Calculated properties

According to HSE, Cd3PbS4 (Pm) ((001) plane strained biaxially by +2.25%) has a calculated band gap of 1.6 eV.
At the HISS+SOC level, C12H8AgN5O3 (C2) shows a calculated band gap of 4.0 eV.
According to MS-PBEl, IrBa2O6 (Fm-3m) has a calculated band gap of 0.0 eV.
According to DFT-LDA, PtPdGe (P63mc) ((0001) plane strained biaxially by +2.4%) has a calculated band gap of 0.0 eV.
At the HSE06+D3(BJ) level, C6H5ClN2 (P-1) shows a calculated band gap of 3.5 eV.
According to HSE, ScSiO (C2/m) (on the lattice of LaSiO) (remark: doubtful) has a calculated band gap of 0.5 eV.
At the HSE level, Cu4ZnCdSi2S4Se4 (P1) (+1% uniaxial strain along [010]) shows a calculated band gap of 2.0 eV.
At the HSE12s level, Al5Sb4As (R-3m) shows a calculated band gap of 0.0 eV.
According to HSE, ZnBe3Te3S (R3m) (Cm ordered phase, 50% dissimilar pairs) has a calculated band gap of 2.6 eV.
According to GGA-PBEsol, AuIr3 (R-3m) has a calculated band gap of 0.0 eV.
At the rSCAN level, GeSe2 (I-42d) ((110) plane strained biaxially by -1%) shows a calculated band gap of 2.0 eV. In the lab, unstrained GeSe2 (amorphous) shows an optical gap of 2.2 eV (optical absorption).
According to r²SCAN, FeRbO6I (P312) (P = 20 GPa) has a calculated band gap of 0.9 eV.
According to optB88-vdW, AlZn2V5 (I4/mmm) has a calculated band gap of 0.0 eV.
According to SCAN, Cu3Ag (C2/m) ((001) plane strained biaxially by -1.2%) has a calculated band gap of 0.0 eV.
At the r²SCAN level, Al4IrRh3 (P4/mmm) ((110) plane strained biaxially by -2%) shows a calculated band gap of 0.0 eV.
At the HSE06+D3(BJ) level, C12H12Cl4AgN2 (P-1) (remark: doubtful: a missing or small moment may come from starting with too little spin, or none) shows a calculated band gap of 0.0 eV.
At the HSE12s level, PtZnLu2O6 (C2/m) shows a calculated band gap of 3.9 eV.
At the GGA-PBEsol level, Bi2SnHf6 (P-62m) (+1.5% uniaxial strain parallel to [0001]) shows a calculated band gap of 0.0 eV.
At the GGA-PBEsol level, Co3CuIn2 (P3m1) shows a calculated band gap of 0.0 eV.
According to WC, In4B3P7 (Imm2) (P = 12 GPa) (remark: doubtful: the gap is so narrow that the bands may be crossed or inverted) has a calculated band gap of 0.1 eV.
At the N12-SX level, SnZnPbS3 (P3m1) (at the lattice parameters of PbCdSnS3) shows a calculated band gap of 0.9 eV.
At the HISS level, Ga2Co2Ir2FeHf (P-4m2) shows a calculated band gap of 0.0 eV.
At the HSE03 level, Pd6In2B (Fm-3m) shows a calculated band gap of 0.0 eV.
According to GGA-PBEsol, Mg3Hg2Se5 (I-4m2) has a calculated band gap of 0.6 eV.
According to LAK, Hf2ZrPb3O9 (Cm) (at the lattice parameters of Pb3ZrTi2O9) has a calculated band gap of 3.1 eV.
At the HSE level, Sn2Co4CuMn (P4/mmm) (remark: doubtful: the cell isn't fully relaxed) shows a calculated band gap of 0.0 eV.
According to HSE, Zn6AgBa (P4/mmm) has a calculated band gap of 0.0 eV.
At the PBEsol+DMFT level, NbTa2Ge3C6 (P3m1) shows a calculated band gap of 0.0 eV.
According to HSE, Pd2Co3Ge3 (P3m1) has a calculated band gap of 0.0 eV.
At the MN12-SX level, UAsSe (P4/nmm) shows a calculated band gap of 0.0 eV. As measured, it has a band gap of 0 eV (PbFCl type, metallic, no gap).
According to r²SCAN+D3(BJ), WVS4 (R3m) has a calculated band gap of 0.0 eV.
According to evGW@r²SCAN, Mo3WO12 (Cm) (+1% biaxial strain in the (001) plane) has a calculated band gap of 3.9 eV.